{"compound": "O vacancy with 2 H atoms added near the interface between orthorhombic Hf₀.₅Zr₀.₅O₂(100) and amorphous SiO₂", "system": "5.7 Å into the amorphous SiO2 from interface 1", "method": "DFT-HSE06", "remark": "one site in one model; includes a wider rearrangement of the stack; not checked against measurements", "binding energy (positive if bound) relative to 2 separate atoms of interstitial H 2.8 Å into the amorphous SiO2 (Fermi level at mid-gap of orthorhombic Hf0.5Zr0.5O2) [eV]": 1.52}
{"compound": "wurtzite GaN", "space_group": "P63mc", "system": "interstitial Fe, charge +1, 3 unpaired electrons", "method": "DFT-PBEsol", "Fe–N interatomic distance (2 closest N neighbours) [Å]": 2.06, "Fe–N bond-stretching stiffness for each of the 2 N atoms closest to Fe [eV/Å²]": 5.7, "3rd shortest Fe–N interatomic distance [Å]": 2.08, "Fe–N bond-stretching force constant k (3rd closest N atom) [eV/Å²]": 5.7, "Fe–Ga interatomic distance (3 closest Ga neighbours) [Å]": 2.30, "Fe–Ga bond-stretching stiffness for each of the 3 Ga atoms closest to Fe [eV/Å²]": 8.6}